First-principles data

Q: What does r2SCAN give for an O atom (bonded to 1 In and 2 Ga; 2.74 Å from the defect) at an O vacancy holding one H (charge +1; as H on metal; the missing O was bonded to 2 Ga and 1 Zn; nearest metals Ga at 1.8 Å, Zn at 2.0 Å, Ga at 2.7 Å, Zn at 3.1 Å and Zn at 3.6 Å) in amorphous InGaZnO4 of low density (5.24 g/cm³) (remark: not checked against measurements; a learned potential made the glass; without the cell's charged background, about 0.2 eV higher per unit of positive charge; with the core hole its sign may differ)?
A: The O 1s binding energy shift in the initial-state approximation, relative to the O mean in the pristine film is 0.04 eV and the initial-state O 1s core-level shift (CLS) from the same atom's binding energy in the pristine structure is 0.05 eV.